Computed values

* SnGeSb4Te8 (Cm): PBEsol average volume per atom 32.1 Å^3/atom
* ScAlN2 (R-3m), +3% uniaxial strain along [11-20]: AM05 average volume per atom 9.9 Å^3/atom